First-principles data

rubidium hexachlorostannate (Rb₂SnCl₆) (Fm3̄m)
functional: r2SCAN+rVV10
C11: 27.2 GPa
C12: 13.7 GPa
C44: 12.9 GPa